## Zn₇S₃Te₄ (Imm2)
DFT (PBEsol) results
formation energy: -0.53 eV per atom

## Ni₂HfB₂ (I4/mmm), neutral antisite B on the Ni sublattice, cell size N_atoms = 25
DFT (r2SCAN) results
density of states within about 0.4 eV of the Fermi level: 0.490 states/eV per atom

## ZnCrSF₅ (P1)
rMS-RPBEl results
calculated widest gap near the Fermi level: 1.406 eV
calculated gap between filled and empty levels: 1.406 eV

## MoIr6Rh (P-6m2), neutral N interstitial, 24-atom cell
r2SCAN+SOC results
density of states within about 0.4 eV of the Fermi level: 0.873 states/eV per atom

## Co₂Cs₄Se₃SF₂ (Cm)
DFT (r2SCAN) results
formation energy: -1.34 eV per atom

## Ag₂La₂O₅(100) (C2/m), d_slab = 12.3 Å
r2SCAN+D3(BJ) results
surface energy: 0.86 J/m²

## Pt₃Se₄Te₂ (Cm), nanosheet, 1 layer thick
rVV10 results
remark: doubtful
ionization energy: 5.10 eV

## Ag2HgSnTe4 (I-42m), neutral Te vacancy, 32-atom cell
DFT (r2SCAN) results
mean outward shift of the defect site's first shell of neighbours: 0.410 Å
largest shift of a host atom: 0.849 Å